formula  symmetry  method  remark  result
ZrHf$_3$P$_4$I$_4$  P3m1  PBE+D3(BJ)  -  crystal density 6.646 g/cm³; average nearest-neighbour interatomic distance 2.679 Å; unit cell dimension a 7.622 Å; cell parameter along the c axis 6.248 Å; avg. distance from Zr to its 3 NNs 2.527 Å; avg. distance from Hf to its 3 NNs 2.515 Å
AlBP$_2$  Imm2  PBE+D3(BJ)  -  crystal density 2.345 g/cm³; average nearest-neighbour interatomic distance 2.059 Å; unit cell dimension a 3.305 Å; cell length b 30.02 Å; cell parameter along the c axis 5.696 Å; mean nearest-neighbour distance of P 2.009 Å
SnSiGe  Cm  DFT-PBE  -  crystal density 4.616 g/cm³; average nearest-neighbour interatomic distance 2.497 Å; unit cell dimension a 13.88 Å; cell length b 4.204 Å; cell parameter along the c axis 5.975 Å; β angle of the conventional unit cell 115.1 °
Zn$_8$AuAg$_7$  Pm$\bar{3}$m  DFT-PBE  -  crystal density 9.485 g/cm³; average nearest-neighbour interatomic distance 2.753 Å; unit cell dimension a 6.368 Å; avg. distance from Ag to its 8 NNs 2.759 Å; avg. distance from Au to its 8 NNs 2.748 Å
W$_2$Ta$_2$CN$_3$  Fmm2  DFT-PBEsol  -  crystal density 15.61 g/cm³; average nearest-neighbour interatomic distance 2.194 Å; unit cell dimension a 5.685 Å; cell length b 5.820 Å; cell parameter along the c axis 10.08 Å; avg. distance from N to its 6 NNs 2.201 Å
TiAgCs$_2$F$_6$  Fm$\bar{3}$m  DFT-PBE  -  crystal density 4.788 g/cm³; average nearest-neighbour interatomic distance 2.298 Å; unit cell dimension a 9.057 Å; avg. distance from Cs to its 12 NNs 3.213 Å
Ge$_2$Hf$_3$SiN$_8$  Pm  DFT-PBEsol  -  crystal density 6.979 g/cm³; average nearest-neighbour interatomic distance 1.869 Å; unit cell dimension a 8.194 Å; cell length b 3.220 Å; cell parameter along the c axis 8.209 Å; β angle of the conventional unit cell 115.6 °
W$_4$Ag$_2$YLaO$_{16}$  C2  DFT-PBEsol  -  crystal density 7.619 g/cm³; average nearest-neighbour interatomic distance 1.910 Å; unit cell dimension a 10.02 Å; cell length b 10.91 Å; cell parameter along the c axis 7.241 Å; β angle of the conventional unit cell 127.8 °
Ga$_4$InAl$_3$Sb$_8$  P1  DFT-PBEsol  -  crystal density 5.090 g/cm³; average nearest-neighbour interatomic distance 2.659 Å; unit cell dimension a 8.398 Å; cell length b 8.399 Å; cell parameter along the c axis 8.717 Å; avg. distance from In to its 4 NNs 2.777 Å
GaIn$_2$Sc$_3$N$_6$  R3  DFT-PBE  -  crystal density 4.958 g/cm³; average nearest-neighbour interatomic distance 2.064 Å; unit cell dimension a 6.076 Å; cell parameter along the c axis 16.29 Å; avg. distance from In to its 4 NNs 2.191 Å; avg. distance from Ga to its 4 NNs 1.994 Å
SiGe$_3$  Cc  DFT-PBE  -  crystal density 4.879 g/cm³; average nearest-neighbour interatomic distance 2.432 Å; unit cell dimension a 9.791 Å; cell length b 6.945 Å; cell parameter along the c axis 6.942 Å; β angle of the conventional unit cell 134.8 °
SnGeSb$_2$Te$_2$Se$_3$  Cm  DFT-PBE  -  crystal density 5.648 g/cm³; average nearest-neighbour interatomic distance 2.734 Å; unit cell dimension a 13.42 Å; cell length b 6.032 Å; cell parameter along the c axis 9.463 Å; β angle of the conventional unit cell 134.6 °
Mn$_2$TiZrSr$_4$O$_{12}$  I4/mmm  DFT (LDA)  not the ground state  crystal density 5.665 g/cm³; average nearest-neighbour interatomic distance 2.039 Å; unit cell dimension a 5.498 Å; cell parameter along the c axis 15.35 Å; avg. distance from Ti to its 6 NNs 1.911 Å; avg. distance from Zr to its 6 NNs 2.021 Å
ZrTaTe$_4$  P2/m  PBE+D3(BJ)  -  crystal density 8.120 g/cm³; average nearest-neighbour interatomic distance 2.817 Å; unit cell dimension a 6.509 Å; cell length b 3.748 Å; cell parameter along the c axis 6.561 Å; β angle of the conventional unit cell 90.05 °
Na$_5$KSb$_2$  P3m1  DFT (r2SCAN)  -  crystal density 2.638 g/cm³; average nearest-neighbour interatomic distance 3.162 Å; unit cell dimension a 5.394 Å; cell parameter along the c axis 9.933 Å; avg. distance from Na to its 9 NNs 3.419 Å; avg. distance from K to its 9 NNs 3.556 Å
W$_3$TeS$_5$  Cm  rev-vdW-DF2  -  crystal density 7.977 g/cm³; average nearest-neighbour interatomic distance 2.450 Å; unit cell dimension a 5.582 Å; cell length b 9.664 Å; cell parameter along the c axis 6.726 Å; β angle of the conventional unit cell 105.6 °